DFT results

Within r²SCAN+D3(BJ), V2Pt2Se5Te3 (P3m1) (↑↓↑↓ spin stacking of (0001) planes) is found to have a calculated band gap of 0.0 eV. BaPdSiGe2 (I4mm) (+0.75% biaxial strain in the (001) plane) was studied in DFT-PBEsol, where its calculated band gap equals 0.0 eV. Within DFT-HSE06, Fe4Al3Ge (P4/mmm) is found to have a calculated band gap of 0.0 eV. Within DFT-r2SCAN, trizinc diantimonide (P-3m1) is found to have a density of states within about 0.2 eV of the Fermi level of 0.274 states/eV per atom. Within rev-vdW-DF2, RuO4 (C2/c) (at 1.5 GPa) is found to have a median energy of the optical transitions of 4.185 eV. C4H6N4O3Se2 (P-1) (biaxially strained by -2.4% in the (100) plane) was studied in r²SCAN+D3(BJ) (remark: doubtful), where its hole mass (harmonic mean over directions) equals 5.336 m_e. Ca2AlNbO6 (Fm-3m) was studied in DFT-r2SCAN, where its Poisson's ratio (Hill average) equals 0.249, its longitudinal speed of sound in a polycrystal equals 8.905 km/s, its transverse speed of sound in a polycrystal equals 5.146 km/s and its elastic Debye temperature equals 758.5 K. PdPt5 (C2/m) was studied in DFT-r2SCAN, where its density of states within about 0.2 eV of the Fermi level equals 1.694 states/eV per atom. Within OFR2, Co2NiRuAl4 (Pmm2) is found to have a net moment of 0.0 μB per atom. Within DFT-r2SCAN, MnB2 (Pmmn) is found to have an energy of formation of -0.2 eV per atom. When MnB2 (P6/mmm) is measured, the formation enthalpy is -94.2 kJ/mol (298 K). N (P21) (at 3 GPa) was studied in PET-MAD-S 1.6+D3(BJ) (machine-learned potential) (remark: doubtful), where its volume equals 16 Å³ per atom. La2AlTe (R-3m) was studied in DFT-HSE06, where its elastic constant C13 equals 42.08 GPa, its elastic constant C33 equals 85.65 GPa, its elastic constant C44 equals 45.13 GPa, its Poisson's ratio (Hill average) equals 0.289, its longitudinal speed of sound in a polycrystal equals 3.927 km/s and its transverse speed of sound in a polycrystal equals 2.138 km/s. Ag2HfSO6 (Fm-3m) (external pressure of 10 GPa) was studied in DFT-r2SCAN, where its mean electron mass equals 0.35 electron masses. Within DFT-PBEsol, TiCoNi2 (P4/mmm) (biaxially strained by +2% in the (001) plane) is found to have a volume of 11 Å³ per atom. Within WC, a freestanding sheet of antimony selenide is found to have an ionization potential of 5.2 eV. YWAs3 (P21/m) (biaxially strained by -0.5% in the (001) plane) was studied in MVS, where its calculated band gap equals 0.2 eV.